First-principles data

According to DFT (r2SCAN), RhPb2 [#140] has a plasma frequency of 4.34 eV, a rms Fermi velocity of 5.67 ×10⁵ m/s, a resistivity times mean free path of 16.7 ×10⁻¹⁶ Ω m², a lowest plasma frequency of 3.71 eV, a highest plasma frequency of 4.61 eV and a resistivity times mean free path along best axis of 15.2 ×10⁻¹⁶ Ω m².